Computed values

Formula, Case, Method, Remark, Result
restructured clean β-Ga2O3(010) after O-to-F exchange of 10.2 O nm⁻² at 2 F per O removed, "reaction O(surface) + 2 HF(g) → 2 F(surface) + H2O(g), in-plane supercell area: 1.37 nm2", RPBE//r²SCAN+rVV10, "not checked against measurements; a rebuilt layer, which a real surface needn't reach", "coverage-averaged reaction energy, 0 → this coverage -1.09 eV; mean energy of reaction for raising the coverage from 7.3 per nm² to this value -0.69 eV"
4H-silicon carbide, "Cl diffusing interstitially, path: the lowest for long-range travel within one plane, charge -1", DFT (r2SCAN), not checked against measurements, Em 1.28 eV